First-principles data

When a neutral aluminum vacancy defect (Vac_Al) in InAl2As3 [Cmc21] (36-atom cell) is calculated with r2SCAN, the mean outward shift of the defect site's first shell of neighbours is -0.097 Å and the largest shift of a host atom is 0.169 Å.
We ran OFR2 on Y4Ir3Au [P4/mmm] and found that its density of states within about 0.4 eV of the Fermi level is 0.470 states/eV per atom.
When an indium-on-zinc substitution (In_Zn) in chalcopyrite ZnSiN2 (1 in 8) is calculated with r2SCAN, the lattice constant a is 4.499 Å, the lattice constant c is 8.316 Å, the mean distance from the doped site to its 4 nearest neighbours is 2.160 Å and the change in volume per atom is 2.858 %.
We ran SCAN+rVV10 on a bromine-on-phosphorus substitution (Br_P) in CdSiP2 [I-42d] (1 in 16) and found that its theoretical widest gap near the Fermi level is 1.007 eV and its theoretical gap between filled and empty levels is 0.481 eV. Experimentally, undoped CdSiP2 (chalcopyrite, I-42d) has a band gap of 2.1 eV (300 K).
We ran PBEsol on CoPt5 [Cmmm] and found that its lowest optical phonon at the zone centre (negative if imaginary) is 100.4 cm⁻¹.
When a lead-on-silicon substitution (Pb_Si) in SiSTe [P-1] (1 in 12) is calculated with r2SCAN+D3(BJ) (remark: doubtful: it includes the strain energy of another functional's geometry), the substitution energy is 1.17 eV.
When Mg2Cd3STe4 [R3m] is calculated with LDA, the hole mass (harmonic mean over directions) is 0.235 m_e.
When ThCu2P2 [P-3m1] is calculated with HSE06, the theoretical band gap is 0.56 eV.